r²SCAN+rVV10 run on free-standing HfO2 slab (parent phase: tetragonal P42/nmc, orientation: (101), cation layers: 8), Miller indices refer to a 3.6 × 3.6 × 5.2 Å cell, 4 O per 45 Å² cell on each surface replaced by 2 F each (remark: not checked against measurements; it may have no barrier to the lower form; only metastable) finished: surface energy (mean of both faces, relative to the crystal and free HF and H2O at 0 K) = -1.0 J/m2, energy relative to the bulk monoclinic (P21/c) phase and free HF and H2O at 0 K = -38.1 meV per cation, energy change from the bare film (per O replaced by 2 F, taking up HF and giving off H2O, negative if favorable) = -1.750 eV, energy above the lowest structure found for this film = 54 meV per cation, magnitude of the difference between its faces' vacuum levels = 0.16 eV, change in ionisation energy from the bare film (from the bulk band edge, mean of both faces) = 0.54 eV
HSE06 on r²SCAN+rVV10 geometries run on a free-standing (001) film of 8 cation layers cut from polar orthorhombic (Pca21) ZrO2, polar axis c, with 1 × (OH⁻ added on the positive face and H⁺ added on the negative face) per 27 Å² cell (remark: not checked against measurements) finished: surface energy (mean of both faces, relative to the crystal and free H2O at 0 K) = 1.2 J/m2, energy relative to the bulk monoclinic (P21/c) phase and free H2O at 0 K = 308.4 meV per cation, energy of the crystal that it was cut from relative to the bulk monoclinic (P21/c) phase = 62.7 meV per cation
one-shot HSE06 on r²SCAN+rVV10 orbitals and geometries run on polar o-phase (Pca21) Hf0.5Zr0.5O2 (010) film with 6 layers of metal ions and vacuum on both sides, polarization along the c axis, alternating Hf/Zr layers, bare surfaces (remark: not checked against measurements) finished: surface energy (mean of both faces) = 1.8 J/m2, energy relative to the bulk monoclinic (P21/c) phase = 572.6 meV per cation, energy of the crystal that it was cut from relative to the bulk monoclinic (P21/c) phase = 66.1 meV per cation
r²SCAN+rVV10//rev-vdW-DF2 run on Ni2Si (Pnma), (102) surface, outer planes as cut: Ni/Ni/Ni2/Ni2 at depths of 0.0/0.5/0.9/1.2 Å, axes: 5.0 × 3.7 × 7.0 Å (remark: not checked against measurements) finished: surface energy (at mid-range chemical potentials) = 3.6 J/m2
RPBE//rev-vdW-DF2 run on Ni2Al3 (#164), (11-21) slab, outer planes as cut: Al/Ni/Al/Al at depths of 0.0/0.3/0.7/1.2 Å, axes: 4.0 × 4.0 × 4.9 Å (remark: not checked against measurements) finished: surface energy (at mid-range chemical potentials) = 1.7 J/m2
r²SCAN on r²SCAN+rVV10 geometries run on freestanding corundum-type Al2O3 (α phase, R-3c) nanosheet with (11-20) faces and a thickness of 6 cation layers, 2 adsorbed HCl per face per 36 Å² surface unit cell, indices based on a 4.8 × 4.8 × 13.0 Å unit cell (remark: not checked against measurements) finished: surface energy (mean of both faces, relative to the crystal and free HCl at 0 K) = 0.7 J/m2, energy relative to the bulk α (corundum, R-3c) phase and free HCl at 0 K = 120.3 meV per cation, energy change from the bare film (per HCl taken up, negative if favorable) = -1.819 eV
PBEsol on r²SCAN+rVV10 geometries run on free-standing wurtzite (P6_3mc) GaN(11-20) slab with 10 cation layers, double-sided HCl adsorption, 1 per side per 29 Å² cell (remark: not checked against measurements) finished: surface energy (mean of both faces, relative to the crystal and free HCl at 0 K) = 0.5 J/m2, energy relative to the bulk wurtzite (P63mc) phase and free HCl at 0 K = 82.8 meV per cation, energy change from the bare film (per HCl taken up, negative if favorable) = -2.502 eV
HSE06 on r²SCAN+rVV10 geometries run on isolated TiO2(001) slab of 6 cation layers cleaved from bulk anatase (I41/amd), +2% in-plane biaxial strain, unpassivated (remark: not checked against measurements) finished: surface energy (mean of both faces, relative to the equally strained crystal) = 1.1 J/m2, magnitude of the difference between its faces' vacuum levels = 0.00 eV
optB88-vdW//rev-vdW-DF2 run on titanium monosilicide (#62), (111) slab, outer planes as cut: Si/Ti/Si/Ti at depths of 0.0/0.6/0.8/1.0 Å, axes: 6.5 × 3.6 × 5.0 Å (remark: not checked against measurements) finished: surface energy = 2.0 J/m2
LDA on rescaled PBEsol geometries run on cobalt disilicide, (331) slab, CaF2 type, unreconstructed, vicinal of (111), intact Si-Co-Si terrace layer, lowest-energy edge (PBEsol, midpoint μ), min. CN = 6 at Co, stoichiometric (remark: not checked against measurements) finished: surface energy = 2.0 J/m2
r²SCAN+rVV10//rev-vdW-DF2 run on hafnium monosilicide (#62), (101) slab, outer planes as cut: Hf/Si/Si/Si at depths of 0.0/0.1/0.4/1.2 Å, axes: 6.9 × 3.8 × 5.2 Å (remark: not checked against measurements) finished: surface energy (at mid-range chemical potentials) = 2.1 J/m2
r²SCAN on r²SCAN+rVV10 geometries run on a free-standing (001) film of 6 cation layers cut from β (C2/m) Ga2O3, indexed on a 12.2 × 3.0 × 5.8 Å cell, 2×1 cell, with 1 × (3 O replaced by 2 N) on each face per 37 Å² cell (remark: not checked against measurements) finished: surface energy (mean of both faces, relative to the crystal and free NH3 and H2O at 0 K) = 3.0 J/m2, energy relative to the bulk β (C2/m) phase and free NH3 and H2O at 0 K = 578.3 meV per cation, energy change from the bare film (per 3 O replaced by 2 N, taking up NH3 and giving off H2O, negative if favorable) = 3.188 eV, magnitude of the difference between its faces' vacuum levels = 0.00 eV